Simulation summary

We ran DD-PBE0 on HSE06 geometries on the N_O–Sc_Hf complex in ZrHfO4 in No. 7 (polar orthorhombic phase, Hf and Zr in alternate (001) planes, charge +1, spin 1/2, on the O site with 2 Hf and 1 Zr at a mean 2.11 Å, about C1 symmetry, nucleus: Zr with 7 O at 2.04 to 2.44 Å, 3.25 Å from the atom with the most spin) (remark: the isotropic part lacks core polarization) and found that its ⁹¹Zr dipolar hyperfine term T (A∥ = a_iso + 2T) is -2.14 MHz.

When the point defect Ca_Zr in monoclinic ZrO2 (charge -1, spin 1/2, about C1 symmetry, nucleus: Zr with 7 O at 2.05 to 2.24 Å, 2.22 Å from the atom with the most spin) is calculated with HSE (remark: this charge is never the stable one; the isotropic part lacks core polarization), the ⁹¹Zr dipolar hyperfine term T (A∥ = a_iso + 2T) is 0.54 MHz.